Calculated properties

Yb2PI (#166) | HSE06 | computed least direct gap: 1.10 eV | computed band gap with spin-orbit coupling: 0.46 eV | computed least direct gap with spin-orbit coupling: 0.60 eV
La4Y11S22 (#12) | r2SCAN | elastic constant (C44): 36.4 GPa | elastic constant (C55): 29.5 GPa | elastic constant (C66): 33.9 GPa | elastic constant (C15): 3.7 GPa | elastic constant (C25): -3.0 GPa | elastic constant (C35): -1.9 GPa
Li2BaGeTeS3 (#8) | r²SCAN+rVV10 | energy above hull: 31 meV/atom | cohesive energy: 3.98 eV/atom | density: 3.79 g/cm³ | formation energy with spin-orbit coupling: -1.325 eV/atom
Mg2BiH (Pnma) | r²SCAN shifted to the HSE06 gap | refractive index at long wavelengths: 3.55 | electronic permittivity: 12.6 | refractive index at 589 nm: 4.96 | birefringence at long wavelengths: 0.264 | birefringence at 589 nm: 0.704 | onset of direct absorption at 1 per μm: 1.36 eV
MgPdAg2 (P4/mmm) | r2SCAN | bulk modulus: 108 GPa
In2AlAsSe3 (#8) | r²SCAN+rVV10 | mean Bader basin volume (In): 21.4 Å³ | mean Bader basin volume (Al): 6.9 Å³ | mean Bader basin volume (As): 35.0 Å³ | mean Bader basin volume (Se): 35.3 Å³
Sr2CaPd7B2 (#166) | r2SCAN | resistivity times mean free path along worst axis: 53.0 ×10⁻¹⁶ Ω m²
LiY2Os (#225), Os-189 Mossbauer data | r2SCAN | isomer shift against a source of ¹⁸⁹Ir (Os): -1.61 mm/s | quadrupole coupling (Os): 0.00 mm/s
Mn3Sb4(N2H4)2(OH)2S8 (#2) | r²SCAN+rVV10 | electrons per atom (filled shells, O 2p): 5.2 | band centre from the valence band top (filled shells, O 2p): -5.21 eV | electrons per atom (filled shells, N 2p): 3.8 | band centre from the valence band top (filled shells, N 2p): -6.97 eV | electrons per atom (filled shells, H 1s): 0.4 | band centre from the valence band top (filled shells, H 1s): -7.98 eV
ScWIr6 (#123) | r2SCAN | absorption of a small sphere in water (400 to 700 nm): 6.7 μm²/μm³ | absorption of a small sphere in water (700 to 1350 nm): 3.5 μm²/μm³
YbZrAs2 (#166) | r2SCAN | reflectance (450 nm): 36 % | reflectance (550 nm): 41 % | reflectance (633 nm): 40 % | reflectance (650 nm): 40 %
CaY5In6 (Immm) | r2SCAN | plasma frequency: 3.46 eV | rms Fermi velocity: 5.19 ×10⁵ m/s | resistivity times mean free path: 23.8 ×10⁻¹⁶ Ω m² | lowest plasma frequency: 3.38 eV | highest plasma frequency: 3.56 eV | resistivity times mean free path along best axis: 23.0 ×10⁻¹⁶ Ω m²